Simulation summary

formula  system  method  remark  result
the aqueous cleavage of the Si-O bond of Si-OH at a bridgehead of the cage Si(OSiH2O)3SiH (a cluster model of SiO2) by acid hydrolysis with H3O⁺  3 further explicit waters, etchant at 1 mol/L, associative path  ωB97M-V/SMD//B3LYP-D4  this method missed its lab check; in ωB97M-V/SMD it lies below a neighboring minimum, so is no barrier from that side; probably too high, as the hydronium must stay beside the bond  Gibbs free energy difference ΔG at 25 °C of transition state 1 (Si-O formation accompanied by H transfer) with respect to the sum of the isolated reactants 79.1 kJ/mol; G_rel of transition state 2 (H transfer and Si–O bond rupture, 25 °C, zero at the isolated reactants) 81.0 kJ/mol
the aqueous cleavage of the Si-Cl bond of Si(SiH3)3-Cl (a cluster model of silicon after a halogen's etch) by HF  1 further explicit water, etchant at 1 mol/L, associative path  PBE0-D3(BJ)/SMD//B3LYP-D4  this method missed its lab check; in ωB97M-V/SMD it lies below a neighboring minimum, so is no barrier from that side  Gibbs free energy difference ΔG at 25 °C of transition state 1 (Si-F formation accompanied by H transfer) with respect to the sum of the isolated reactants 48.6 kJ/mol
HF₂⁻-mediated Si–O bond scission in the SiO₂ model cluster SiF₃-OSiH₃ in water  explicit solvation by 3 further H2O, 1 mol dm⁻³ etchant, by an associative mechanism  r²SCAN-D4/SMD//B3LYP-D4  this method missed its lab check  Gibbs free energy difference ΔG at 25 °C of transition state 1 (Si-F formation accompanied by H transfer) with respect to the sum of the isolated reactants 14.0 kJ/mol
cleavage of the Ge-Ge linkage in the Ge cluster model GeH(GeH₃)₂-GeH₃ by aqueous F⁻ together with NH₄⁺  explicit solvation by 3 extra waters, 1 molar etchant in preassociated form, direct channel, not via an adduct  r²SCAN-D4/SMD//B3LYP-D4  this method missed its lab check; no saddle was found, so a constrained structure stands in for it; in ωB97M-V/SMD it lies below a neighboring minimum, so is no barrier from that side  G(TS1) − G(separated reactants) for Ge-F formation and Ge-Ge cleavage at 25 °C 149.0 kJ/mol
In(OH)₂(H₂O)-AsH₂ + H₂O₂ reaction in water (In–As bond oxidation, cluster model of InAs)  stepwise oxidation mechanism, +1 explicit H2O, 1 M etchant  ωB97M-V/C-PCM//B3LYP-D4  this method missed its lab check; probably too high, as this functional overestimates saddles with a long O-O bond; includes the metal's uptake of water; the metal may hold too few waters  G(TS1) − G(separated reactants) for As–O formation and O–O scission at 25 °C 118.1 kJ/mol
NH₄⁺-assisted Hf–O cleavage by aqueous HF₂⁻ in the Hf(OH)₃-OHf(OH)₃ model of HfO₂  microsolvated by 3 additional H2O, c(preassociated etchant) = 1 mol/L, entering ligand first adds to the metal center  ωB97M-V/C-PCM//B3LYP-D4  this method missed its lab check; no saddle was found, so a constrained structure stands in for it; includes the metal's uptake of water; the metal may hold too few waters; forms with a further bridge, which can be much lower, were left out  ΔG‡(TS1) vs. separated reactants (Hf–F formation, 25 °C) -109.4 kJ/mol
cleavage of the Nb–O bond by HCl in water for the NbO(OH)₂-ONbO(OH)₂ cluster model of Nb₂O₅  microsolvated by 3 additional H2O, c(preassociated etchant) = 1 mol/L, entering ligand first adds to the metal center  LC-ωPBE-D3(BJ)/SMD//B3LYP-D4  this method missed its lab check; includes the metal's uptake of water; the metal may hold too few waters; forms with a further bridge, which can be much lower, were left out  ΔG‡(TS1) vs. separated reactants (Nb–Cl formation, 25 °C) -25.1 kJ/mol; ΔG of the intermediate vs. separated reactants (bond intact, new ligand other than H2O on the metal, 25 °C) -49.0 kJ/mol; Gibbs free energy of TS2 (Nb–O bond cleavage) relative to the separated reactants at 25 °C -15.1 kJ/mol; Gibbs free energy of the product complex relative to the separated reactants at 25 °C -28.3 kJ/mol
aqueous cleavage of the Si-Si bond of Si(OH)-Si across the dimer of a nine-atom cage cut from Si(100) and capped with H (a cluster model of silicon) by F⁻  explicit solvation by 3 further H2O, 1 mol dm⁻³ etchant, by an associative mechanism  ωB97M-V/SMD//B3LYP-D4  this method missed its lab check  ΔG‡(TS1) vs. separated reactants (Si–F formation, 25 °C) 35.1 kJ/mol
HCl-mediated Al–O bond scission in [Al(OH)₃–OSi(OH)₃]⁻ (Al silicate cluster model) in water  microsolvated by 3 additional H2O, c(preassociated etchant) = 1 mol/L, entering ligand first adds to the metal center  LC-ωPBE-D3(BJ)/SMD//B3LYP-D4  this method missed its lab check; includes the metal's uptake of water; the metal may hold too few waters; forms with a further bridge, which can be much lower, were left out  Gibbs free energy difference ΔG at 25 °C of transition state 1 (Al-Cl formation accompanied by H transfer) with respect to the sum of the isolated reactants 13.3 kJ/mol
cleavage of the B–O bond in the borosilicate glass model cluster BF₂–OSi(OH)₃ by aqueous F⁻  explicit solvation by 3 further H2O, 1 mol dm⁻³ etchant, by an associative mechanism  DLPNO-CCSD(T)/CBS//B3LYP-D4 plus ωB97M-V/SMD solvation  this method missed its lab check; no saddle was found, so a constrained structure stands in for it  Gibbs free energy difference ΔG at 25 °C of transition state 1 (B-O formation accompanied by H transfer) with respect to the sum of the isolated reactants 13.4 kJ/mol
Ge–N bond cleavage in GeF₃-NH₂ (a cluster model of the oxidized germanium nitride surface) by F⁻ in aqueous solution  explicit solvation by 3 further H2O, 1 mol dm⁻³ etchant, by an associative mechanism  ωB97M-V/C-PCM//B3LYP-D4  this method missed its lab check; no saddle was found, so a constrained structure stands in for it  ΔG‡(TS1) vs. separated reactants (Ge–O formation, 25 °C) 28.7 kJ/mol
the aqueous cleavage of the Si-Si bond of SiF3-SiH2CH3 (a cluster model of carbon-doped silicon) by HF2⁻  3 further explicit waters, etchant at 1 mol/L, associative path  ωB97M-V/SMD//B3LYP-D4  this method missed its lab check  ΔG‡(TS1) vs. separated reactants (Si–F formation, 25 °C) 13.3 kJ/mol; G_rel of the 1st intermediate (adduct, T = 25 °C, referenced to separated reactants) -13.2 kJ/mol; relative Gibbs energy of TS2 (Si-F formation and H transfer, 25 °C, separated reactants = 0) 13.8 kJ/mol; G_rel of intermediate 2 (adduct, 25 °C, reference: reactants at infinite separation) 8.0 kJ/mol; Gibbs energy of the third transition state relative to the separated reactants (Si-Si breaks and 2 H transfers, 25 °C) 73.3 kJ/mol; Gibbs free energy of the product complex relative to the separated reactants at 25 °C -155.1 kJ/mol
Si–N bond cleavage in SiH₃–NHSiH₃ (cluster model of H-rich nitride or polysilazane) by H₃PO₄ in aqueous solution  explicit solvation by 3 further H2O, 1 mol dm⁻³ etchant, by an associative mechanism  r²SCAN-D4/SMD//B3LYP-D4  this method missed its lab check; no saddle was found, so a constrained structure stands in for it  ΔG‡(TS1) vs. separated reactants (Si–O formation, 25 °C) 52.7 kJ/mol
SiH(CH₃)₂-OSiH₃ (cluster model of a silylated oxide or low-k film) undergoing Si-O bond cleavage by HF in water  explicit solvation by 3 further H2O, 1 mol dm⁻³ etchant, by an associative mechanism  LC-ωPBE-D3(BJ)/SMD//B3LYP-D4  this method missed its lab check; in ωB97M-V/SMD it lies below a neighboring minimum, so is no barrier from that side  Gibbs energy change at 25 °C on going from the separated reactants to transition state 1 (Si-F formation accompanied by 2 H transfers) 81.0 kJ/mol
the aqueous cleavage of the Si-N bond of SiF3-N(SiH3)2 (a cluster model of silicon nitride) by water  4 further explicit waters, in pure water, associative path  ωB97M-V/SMD//B3LYP-D4  this method missed its lab check; no saddle was found, so a constrained structure stands in for it  ΔG‡(TS1) vs. separated reactants (Si–O formation, 25 °C) 31.3 kJ/mol
aqueous Ge-O scission with the HF/H₃O⁺ pair as the etchant (GeH(SiH₃)₂-OH cluster for SiGe)  associative reaction path, 1 M etchant as a preformed complex, 3 added explicit waters  LC-ωPBE-D3(BJ)/SMD//B3LYP-D4  this method missed its lab check  Gibbs free energy difference ΔG at 25 °C of transition state 1 (Ge-F formation accompanied by H transfer) with respect to the sum of the isolated reactants 10.1 kJ/mol; ΔG(INT) vs. separated reactants (adduct, 25 °C) 7.1 kJ/mol; Gibbs free energy of the product complex relative to the separated reactants at 25 °C 10.0 kJ/mol